[LAK ΔSCF on r²SCAN geometries] non-crystalline InGaZnO4 formed by cooling at 3 kelvin per picosecond, In atom (neighbours O at 2.03, 2.17, 2.20, 2.28 and 2.42 Å; H at 1.80 Å; nearest metal Ga at 2.96 Å; 1.8 Å from the defect) at interstitial H (charge -1; as H on metal; nearest metals In at 1.8 Å, Zn at 1.9 Å, Zn at 2.1 Å, Zn at 2.3 Å and In at 3.2 Å) (remark: not checked against measurements; a learned potential made the glass; usually not the lowest form at this charge; includes a lasting rearrangement of the glass; without the cell's charged background, about 0.2 eV higher per unit of positive charge): indium 3d core-level binding energy minus its mean value in the film without defects = -0.35 eV
[DD-r²SCAN] alpha-quartz SiO2 (P3221, no. 154), F–As defect pair (F_O–As_Si), lowest-energy configuration for each charge state (remark: not checked against measurements): defect relaxation volume for q = 0 = 27.0 Å3, formation energy sensitivity to equibiaxial tensile strain in the (001) plane for the defect with charge 0, ∂E_form/∂ε = -122 meV/%, strain sensitivity of the defect formation energy under [100] uniaxial tensile stress, signed minimum over orientations (q = 0) = -74 meV/%, highest slope of formation energy vs. tensile strain among defect orientations, uniaxial stress along [100], charge 0 = -25 meV/%
[hybrid DFT (HSE06)] HfO2 (Pca21, no. 29), substitutional C on the O site (C_O), charge +1, spin 1/2, on the O site with 4 Hf at a mean 2.18 Å, about C1 symmetry, nucleus: O with 3 Hf at 2.04 to 2.22 Å, 2.56 Å from the atom with the most spin (remark: the electron may be partly the host's own): p-orbital spin population in the atom's PAW sphere = 0.031 electrons
[RPBE//rev-vdW-DF2] reaction Ru(C2H5)Cp(CO)2* → Ru(C2H5)Cp(CO)* + CO* on Ru(0001) precovered with 5.0 C2H5 per nm², slab cell with a surface area of 1.59 nm² (remark: the layer rearranges into a higher form than its reference, and a lower one may exist; the search may have missed a lower arrangement of the layer; it binds differently on the clean surface): transition-state energy relative to that on the clean surface, both referenced to the gas phase = 3.52 eV